First-principles data

| compound | symmetry | functional | magnetization M [μB per atom] |
|---|---|---|---|
| CoMn3Ba2As4 | C2/c, monoclinic | DFT-r2SCAN | 0.0 |